Calculated properties

crystal, symmetry, system, method, length of the most stretched In–As bond at 0% shear strain [Å], length of the most stretched In–As bond at 1.4% shear strain [Å], length of the most stretched In–As bond at 3.5% shear strain [Å], length of the most stretched In–As bond at 7% shear strain [Å], length of the most stretched In–As bond at 10.5% shear strain [Å], length of the most stretched In–As bond at 14% shear strain [Å]
InAs, F-43m, "shear plane (111), shear direction [-1-12], remaining stresses zero", r2SCAN meta-GGA, 2.646, 2.646, 2.647, 2.651, 2.657, 2.667